According to WC, FeB₂ (P6/mmm, hexagonal) has a net magnetization of 0.2 μ_B/atom.

According to GGA-PBEsol, Cu₂GeSe₃ (Cc, monoclinic) (+0.5% uniaxial strain along [100]) has a strain-induced change in total energy of 0.125 meV/atom and a uniaxial stress (tension positive) of 0.411 GPa.

At the r2SCAN meta-GGA level, InB₆N₄As₃ (Imm2, orthorhombic) shows a V/N of 10 Å^3/atom.

At the r2SCAN meta-GGA level, InLaGeN₂O₂ (P3m1, trigonal) shows a formation energy from the elements of -1.1 eV/atom.

At the GFN1-xTB (tight binding) level, WS₂ (P6̄m2, hexagonal) (at 3 GPa) (remark: doubtful: it relaxed to a cell whose proportions differ from the given one's by over 8%) shows a conduction-band effective mass of 0.83 m_e.

According to r2SCAN meta-GGA, MgTa₃N (Cmcm, orthorhombic) has a formation energy from the elements of -0.4 eV/atom.

According to SevenNet-0 (machine-learned potential), Au₃Mo (Pmmn, orthorhombic) (remark: doubtful: it relaxed to a cell whose proportions differ from the given one's by over 8%; without LO-TO splitting) has a top zone-centre optical mode of 177 1/cm.

According to SCAN+rVV10, C17H22B10 (P-1) (at 6 GPa) has a theoretical E_g^dir of 1.943 eV.

According to PET-OMat-S (machine-learned potential), K2CaMnV2O8 (P-3m1) has a V/N of 15 Å^3/atom.

At the GGA-PBEsol level, FePb₂H₆ (Fm3̄m, cubic) (remark: without LO-TO splitting) shows a top zone-centre optical mode of 1619 1/cm.

At the MACE-MPA-0 (machine-learned potential) level, Cu4P2BrCl (I-4) shows a single-crystal elastic constant C11 of 33.91 GPa, a single-crystal elastic constant C12 of 57.81 GPa, a single-crystal elastic constant C13 of 36.97 GPa, a single-crystal elastic constant C33 of 44.04 GPa and a single-crystal elastic constant C44 of 13.70 GPa.

At the WC level, Sr4Rh2Au2CN (I4/mmm) shows a density of states within about 0.2 eV of the Fermi energy of 0.305 states/eV per atom.